DFT results

We ran r2SCAN+rVV10 on WCl6 adsorbed on fluorinated monoclinic HfO2(-111), with 18.3 F per nm² (coverage 0.76 per nm², intact) (remark: the surface is metastable, as it has a lower form) and found that its surface deformation energy is 0.03 eV, its deformation energy of the adsorbate is 0.01 eV, its interaction energy of the strained adsorbate and surface in the distortion/interaction analysis is -0.57 eV and its ΔE_c,nl on adsorption (nonlocal dispersion term) is -0.42 eV.

We ran r2SCAN+rVV10 on H2O on amorphous SiO2 with 4.1 OH/nm² (undissociated, 0.69 molecules/nm²) (remark: one small patch, and a learned potential made the glass; the surface is metastable, as it has a lower form) and found that its surface deformation energy is 0.08 eV, its deformation energy of the adsorbate is 0.01 eV, its interaction energy of the strained adsorbate and surface in the distortion/interaction analysis is -0.87 eV, its ΔE_c,nl on adsorption (nonlocal dispersion term) is -0.10 eV, its ΔZPE of adsorption is 0.10 eV and its highest harmonic wavenumber of the adsorbate is 3827 cm⁻¹.